scandium at the symmetric [-111] tilt boundary Σ13 (431) of bcc molybdenum, substituted for Mo, areal solute concentration 3.95 atoms/nm² by r2SCAN meta-GGA → nearest-neighbor Sc-Sc distance (shortest) 2.73 Å, minimum Sc–Mo separation 2.84 Å, scandium solute charge by Bader partitioning 1.35 e, change in grain boundary normal expansion with respect to the clean boundary 0.09 Å